Computed values

- C6H12MgO14P2 (P-1): r2SCAN+rVV10 mean Bader basin volume (Mg) 4.6 Å³, mean Bader basin volume (H) 2.8 Å³, mean Bader basin volume (C) 8.6 Å³, mean Bader basin volume (P) 2.8 Å³, mean Bader basin volume (O) 15.6 Å³
- CePt4Ge12 (Im-3): DFT-r2SCAN mean Bader basin volume (Ce) 21.8 Å³, mean Bader basin volume (Pt) 22.0 Å³, mean Bader basin volume (Ge) 17.8 Å³